DFT results

| crystal | symmetry | method | computed E<sub>gap</sub> [eV] |
|---|---|---|---|
| KNiO<sub>6</sub>I | P312, trigonal | RS-DDH | 3.58 |